Calculated properties

Sc2TiO5 (No. 36) / HSE06 / computed band gap 4.98 eV